Computed values

formula, space group, theory, total magnetic moment per atom [Bohr magnetons per atom]
Ca2Co2CuO5, "Amm2, orthorhombic", DFT-LDA, 0.4
AsNi2GaO6, R3, CAM-B3LYP, 0.0